Cd3SSe2 in P3m1, #156
functional: TPSS
direction-averaged hole mass mh (harmonic mean): 0.291 m₀

NaBrF2 in R-3m, #166, pressure: 5 GPa
functional: PBEsol+D3
direction-averaged hole mass mh (harmonic mean): 0.987 m₀